1. Zn2MgS3 (P3m1, No. 156), -0.5% biaxial strain in the (0001) plane: DFT (PBEsol) energy difference ΔE with respect to the unstrained lattice 0.612 meV atom⁻¹, half-trace of the in-plane stress tensor (compression negative) -0.693 GPa
2. Zn3WN4 (I-42m), -3% biaxial strain in the (100) plane: DFT (PBEsol) energy difference ΔE with respect to the unstrained lattice 14.79 meV atom⁻¹, half-trace of the in-plane stress tensor (compression negative) -6.136 GPa
3. alpha-quartz SiO2 (P3221, No. 154), +1.5% uniaxial strain along [0001], other dimensions held: non-SCC DFTB (tight binding) energy difference ΔE with respect to the unstrained lattice 0.586 meV atom⁻¹, σ (uniaxial, tension positive) 1.017 GPa
4. ZnTe, +1.5% uniaxial strain along [111], other dimensions held: bond-order (force field) energy difference ΔE with respect to the unstrained lattice 1.727 meV atom⁻¹, σ (uniaxial, tension positive) 1.315 GPa